Calculated properties

Ag2MgSiS4(100) (I-42m), film 5.5 angstroms in thickness by DFT-LDA -> electron affinity 3.55 eV
ordered In1.5Al0.5NAs(010) (Cm), film 5.5 angstroms in thickness by HSE06 hybrid DFT -> electron affinity 4.13 eV
PtHf2Se3Te3, S(Se) center (site 2 of 3) in a sheet, 1 out of 9 by r2SCAN meta-GGA -> electron affinity 4.47 eV
Tl2PdF6(10-10) (P-3m1), film 10.2 angstroms in thickness by DFT-LDA -> electron affinity 5.38 eV
ordered Sn0.5Ge0.5Se2 (P2/m), free-standing 2D crystal, number of layers: 1 by DFT-LDA -> electron affinity 5.57 eV
ordered Mg0.25Zn0.75O(100) (I4/mmm), film 10.6 angstroms in thickness by mBEEF -> electron affinity 3.36 eV
ZrS2Br2, sheet by HSE06 hybrid DFT -> electron affinity 4.31 eV
SbGaTe3 (P2_1/m), free-standing 2D crystal, 2L by SCAN+rVV10 -> electron affinity 4.61 eV
AgNa2Cl3(110) (I4/mmm), film 11.1 angstroms in thickness by DFT (PBEsol) -> electron affinity 2.93 eV
Sb2SeTe2 (P2_1/m), free-standing 2D crystal, 2L by r²SCAN+D3(BJ) -> electron affinity 4.38 eV
CaAg2S2 (P-3m1), (11-20) surface, 6.2 Å film by r²SCAN+SOC -> electron affinity 3.51 eV
InKS(001) (Cmcm), film 9.0 angstroms in thickness by r²SCAN+rVV10 -> electron affinity 2.63 eV
SnGe2(001) (Cmcm), H-passivated thin film, t = 3.4 Å by r²SCAN+SOC -> electron affinity 4.10 eV
MoCsO3(001) (P2_1/m), film 14.2 angstroms in thickness by HSE06 hybrid DFT -> electron affinity 1.22 eV
β-AlLiH4(001), film 10.4 angstroms in thickness by rev-vdW-DF2 -> electron affinity 2.38 eV
NpI3 (Cmcm), free-standing 2D crystal, 2L by HSE06+D3(BJ) -> electron affinity 3.83 eV
SnZnCa(001) (Pnma), film 4.0 angstroms in thickness by r²SCAN+SOC -> electron affinity 2.29 eV
Ge3N4, film, in (0001) orientation,, ca. 8 Å thick, outermost nitrogen exchanged for antimony by MS2 -> electron affinity 4.44 eV
Ca2RaAs2(10-11) (P-3m1), film 11.2 angstroms in thickness by MVS -> electron affinity 1.38 eV
Cs2Se, film, in (010) orientation,, ca. 10 Å thick, outermost cesium exchanged for rubidium by DFT-LDA -> electron affinity 1.61 eV
Zn2SrF6(010) (C2/m), film 6.0 angstroms in thickness by r²SCAN+SOC -> electron affinity 2.19 eV
CdBe4Te5(100) (I-4m2), film 4.1 angstroms in thickness by HSE06 hybrid DFT -> electron affinity 2.67 eV
Li2H6PtO6 (P-3), free-standing 2D crystal, number of layers: 1 by DFT-LDA -> electron affinity 1.83 eV
KNaZnSe2, (001) film, about 8 Å thick (on the ordered crystal's own axes), with Te for the outermost Se by rMS-RPBEl -> electron affinity 2.23 eV